{"formula": "intermetallic CaAuIn2", "sg": "#63", "xc": "r2SCAN", "Ca-3d N(EF) per eV per Ca atom": 0.29, "Au-5d N(EF) per eV per Au atom": 0.045, "In-5s N(EF) per eV per In atom": 0.046, "In-5p N(EF) per eV per In atom": 0.26}
{"formula": "La2AgAl2", "sg": "C2/m", "xc": "r2SCAN", "CIE 1976 lightness": 80, "CIELAB a*": 1, "b*": 1, "chroma C*": 1}
{"formula": "graphitic zinc oxide", "xc": "r2SCAN", "energy above the convex hull [meV/atom]": 59, "atomization energy per atom [eV/atom]": 3.73, "ρ [g/cm^3]": 5.97, "experiment": "ZnO (P63mc): density = 5.66 g/cm³ (300 K); ZnO (hexagonal, P63mc): cohesive energy = 3.7563 eV per atom (0 K)"}
{"formula": "C12H32Cl2CuN4O8", "sg": "#2", "xc": "r2SCAN+rVV10", "energy above the convex hull [meV/atom]": 435, "atomization energy per atom [eV/atom]": 3.87, "ρ [g/cm^3]": 1.64}
{"formula": "intermetallic ZrMo3Fe8", "sg": "#156", "xc": "r2SCAN", "zirconium electric field gradient (Vzz) [×10²¹ V/m²]": 0.57, "ηQ(Zr)": 0.00, "magnitude of the Zr quadrupole coupling constant [MHz]": 2.43, "highest zero-field quadrupole resonance frequency of the Zr nuclei [MHz]": 0.729}
{"formula": "intermetallic IrCu2Zn", "sg": "#119", "xc": "r2SCAN", "bare Drude plasma energy [eV]": 5.50, "lowest unscreened intraband plasma energy over electric-field directions [eV]": 5.39, "energy of the lowest plasmon mode [eV]": 15.99, "plasmonic FOM (−Re ε/Im ε) at 633 nm": 0.25, "solar absorptance of an opaque sample [%]": 38, "T_lum (film thickness 10 nm) [%]": 24}
{"formula": "gallium telluride", "sg": "#12", "xc": "r2SCAN+rVV10", "dE_g/dP [meV/GPa]": -256, "calculated change in band gap per unit volumetric strain [eV]": 3.64, "calculated derivative of the smallest direct gap with respect to ln V [eV]": 1.16, "incompressibility K [GPa]": 14.2}
{"formula": "GdNiSi2 (gadolinium nickel silicide)", "sg": "#63", "xc": "r2SCAN", "magnitude of the Ni quadrupole coupling constant [MHz]": 2.57, "highest zero-field quadrupole resonance frequency of the Ni nuclei [MHz]": 1.42}
{"formula": "NiSbAs", "sg": "#31", "xc": "r2SCAN", "Re εr at 633 nm wavelength": 6.0, "imaginary part of the dielectric constant at a wavelength of 633 nm": 36}
{"formula": "C5H14Cl4N3Sb", "sg": "P-1", "xc": "r2SCAN+rVV10", "C24 [GPa]": 0.1, "C25 [GPa]": 2.7, "C26 [GPa]": -2.0, "C34 [GPa]": 1.1, "C35 [GPa]": -3.3, "C36 [GPa]": 0.7}
{"formula": "intermetallic Ti3CrCo2", "sg": "#123", "xc": "r2SCAN", "Ti-3d N(EF) per eV per Ti atom": 0.63, "Cr-3d N(EF) per eV per Cr atom": 0.55, "Co-3d N(EF) per eV per Co atom": 0.22}
{"formula": "CsCe2S6 (cesium cerium sulfide)", "sg": "#38", "xc": "r2SCAN+rVV10", "N(EF) [per eV per atom]": 0.53}